First-principles data

Calculations on NiAs-type IrSn (P63/mmc) (+1% biaxial strain in the (11-20) plane) with r2SCAN yield an a-axis length of 4.009 Å, a lattice constant c of 5.685 Å, a mass density of 13.21 g cm⁻³, a mean NN distance of 2.703 Å, a shortest Ir–X distance (X in the first shell) of 2.703 Å and a longest Ir bond length in the first coordination shell of 2.843 Å. In experiments on unstrained IrSn (NiAs type, P63/mmc), a = 3.988, c = 5.567 Å.
With DSH, we obtain for trigonal SrBiAsO₆ (#149) ((0001) plane strained biaxially by -2.4%) a theoretical band gap Eg of 5.4 eV.
Calculations on tetragonal AuAgAl₂ (#123) with PBEsol (remark: without LO-TO splitting) yield an ω_max(Γ) of 321 cm-1.
With HSE06, we obtain for monoclinic Ba₃Mg₂As₄ (#12) (1.5 GPa) a theoretical band gap Eg of 0.2 eV.
With sX-LDA, we obtain for tetragonal Sr₂Mn₂OTe₂F₂ (#139) a theoretical minimum direct energy gap of 2.771 eV and a largest local spin magnetic moment μ_spin of 4.663 μB.
With r2SCAN, we obtain for monoclinic GeTiO₄ (#9) ((100) plane strained biaxially by +2%) (remark: doubtful: the cells may differ in a second way, such as a distortion that only some of them made, so their differences needn't come from the stated change; without LO-TO splitting) an ω_max(Γ) of 1020 cm-1.
With WC, we obtain for Hf2Ta3Pt (R-3m) (remark: doubtful: it includes the strain energy of another functional's geometry) a ΔHf of -0.3 eV atom⁻¹.
With HSE06, we obtain for monoclinic Ba₂CdIn₂O₆ (#12) a theoretical minimum direct energy gap of 2.531 eV.
With TPSSh, we obtain for orthorhombic TeSeO₆ (#34) (remark: doubtful: it includes the strain energy of another functional's geometry) a mixing energy relative to TeO₃ and SeO₃ in the Pnna structure of 6.182 meV/atom.
With HSE03, we obtain for cubic Cu₃Ga (#221) a density of states within about 0.4 eV of the Fermi energy of 0.260 states/eV per atom.
With HISS, we obtain for BaGa3In (I4mm) (on the lattice of BaGa3Al) a density of states within about 0.2 eV of the Fermi energy of 0.209 states/eV per atom.
With PBEsol, we obtain for Au4Ni3 (I4/mmm) a density of states within about 0.2 eV of the Fermi energy of 0.916 states/eV per atom, a spin polarisation of the electronic states near the Fermi level of -36.93 %, a polycrystalline shear modulus in the Voigt-Reuss-Hill approximation of 37.86 GPa, an isotropic Young's modulus in the Voigt–Reuss–Hill (VRH) scheme of 106.5 GPa, a C11 of 228.4 GPa and a C12 of 167.6 GPa.
With PBEsol, we obtain for MgAg2SnTe4 (I-4) (+2.4% uniaxial strain along [100]) a frequency of the lowest Γ-point optical mode (negative values denote imaginary frequencies) of 27.65 cm-1.
With LDA, we obtain for K2ScInI4Br2 (P-1) (remark: doubtful) an electron effective mass of 0.78 m₀.
Calculations on Ru4Al7In5 (Cm) with PBEsol+DMFT yield a theoretical band gap Eg of 0.0 eV.
Calculations on orthorhombic Mg₂BeSTe₂ (#44) with HSE06 yield an electron effective mass of 0.32 m₀.
With optB88-vdW, we obtain for hexagonal PtIr₂Cu₃ (#187) ((0001) plane strained biaxially by +0.75%) a theoretical band gap Eg of 0.0 eV.
Calculations on orthorhombic BeZnS₂ (#26) with HSE06 yield a theoretical minimum direct energy gap of 4.451 eV.
Calculations on δ′-NbN (uniaxially strained by -1.6% along [0001]) with HSE12 yield a theoretical band gap Eg of 0.0 eV. Experiment gives unstrained NbN (δ, cubic, Fm-3m) a band gap of 0 eV (a metal, no gap).
With PBEsol, we obtain for trigonal Ca₃S₂Te (#164) ((0001) plane strained biaxially by -2.25%) a frequency of the lowest Γ-point optical mode (negative values denote imaginary frequencies) of 97.96 cm-1, an average lattice thermal conductivity at 300 K of 7.066 W/m-K, a lattice contribution to the thermal conductivity normal to the c axis at 300 K of 7.488 W/m-K, a lattice contribution to the c-axis thermal conductivity at 300 K of 6.223 W/m-K and an average κL at 300 K (isotopically pure) of 7.295 W/m-K.
With HSE06, we obtain for K2BaSrSb2 (P-4m2) a ΔHf of -0.9 eV atom⁻¹.
Calculations on orthorhombic Pt₅Ga (#65) with GAM yield a ΔHf of -0.4 eV atom⁻¹.
Calculations on trigonal BeCd₂Te₃ (#156) with evGW0@r²SCAN yield a theoretical minimum direct energy gap of 2.166 eV.
With MS1, we obtain for Ca3SeC3 (Cmmm) an orientationally averaged effective hole mass (harmonic average) of 0.891 m₀.